Computed values

At the r2SCAN meta-GGA level, a Li_{Al} center in B1 aluminum nitride (1/27 substitution) shows a substitution energy of 4.29 eV. According to DFT (PBEsol), CoPt2Ni3 (space group P3m1) (remark: without LO-TO splitting) has an ω_max(Γ) of 287 cm⁻¹. According to SevenNet-0 (machine-learned potential), monoclinic BiScSr2O6 (space group P2_1/c) has a K_0 of 121 GPa. At the DFT (PBEsol) level, hexagonal ZnAg4Ba (space group P-6m2) shows an average volume per atom of 21.3 A^3/atom. According to HSE06 hybrid DFT, a S_{O} center (next to 1 Mo) in rhombohedral MoLa6O12 (space group R-3) (doped with 4.17% sulfur) has a calculated largest eigenvalue gap in the neighborhood of the Fermi level of 3.333 eV and a calculated energy of the lowest unoccupied state relative to the highest occupied state of 3.333 eV. According to BLYP, an Y_{Ca} center in monoclinic calcium peroxide (space group C2/c) (doped with 5.56% yttrium) has a calculated largest eigenvalue gap in the neighborhood of the Fermi level of 2.004 eV and a calculated energy of the lowest unoccupied state relative to the highest occupied state of 0.000 eV. At the DFT (PBEsol) level, monoclinic Zn2Cd2STe3 (space group Cm) shows an average volume per atom of 28.7 A^3/atom. According to r2SCAN+SOC, a Lu dopant on a Sb site (site 1 of 2) in hexagonal GST-147 (space group P-3m1) (on 1 of 12 sublattice sites) (remark: doubtful: it includes the strain energy of another functional's geometry) has a substitution energy of -3.39 eV. At the r2SCAN meta-GGA level, a Na_{Ir} center in L10 IrNb (1/16 substitution) shows a N(E) within ~0.4 eV of E_F of 0.719 states/eV per atom. According to HSE06 hybrid DFT, hexagonal CuZr6As2 (space group P-62m) (remark: doubtful: it includes the strain energy of another functional's geometry) has an enthalpy of formation of -0.74 eV/atom. According to vdW-DF2, monoclinic AgSbSe3 (space group C2/m) has a N(E) within ~0.4 eV of E_F of 0.442 states/eV per atom. According to HSE06 hybrid DFT, orthorhombic MgSrBaAs2 (space group Cmc2_1) has an enthalpy of formation of -1.23 eV/atom. At the r2SCAN meta-GGA level, a P_{Se} center (site 1 of 3) in trigonal ZrHfSe3Te (space group P-3m1) (1/18 substitution) shows a N(E) within ~0.4 eV of E_F of 0.177 states/eV per atom. At the PET-OMat-S (machine-learned potential) level, RbAlPH (space group P63mc) shows an average volume per atom of 22.1 A^3/atom. At the r2SCAN+rVV10 level, monoclinic Mn2ScYCSi2 (space group Cm) shows an enthalpy of formation of -0.66 eV/atom. At the r2SCAN meta-GGA level, a C_{i}^{0} center in cubic AlTa6Ge (space group Pm-3) (calculated in a cell of 32 atoms) shows a displacement d_max of the most displaced host atom of 0.390 angstrom.